First-principles data

r²SCAN shifted to the HSE06 gap run on Na2YScO4 [P2/m] finished: absorption threshold for vertical transitions at α = 1 μm⁻¹ = 6.14 eV, calculated absorption onset energy minus bandgap = 0.32 eV, absorption threshold for vertical transitions at α = 10 μm⁻¹ = 6.39 eV, direct-transition absorption coefficient α(589 nm) = 0.00 per μm, ideal PCE at 0.5 μm absorber thickness (direct transitions only) = 0.0 %
r²SCAN shifted to the HSE06 gap run on TlVO₂(TeO₃) [Pna2₁] finished: absorption threshold for vertical transitions at α = 1 μm⁻¹ = 3.59 eV, calculated absorption onset energy minus bandgap = 0.05 eV, absorption threshold for vertical transitions at α = 10 μm⁻¹ = 3.67 eV, direct-transition absorption coefficient α(589 nm) = 0.00 per μm, ideal PCE at 0.5 μm absorber thickness (direct transitions only) = 0.9 %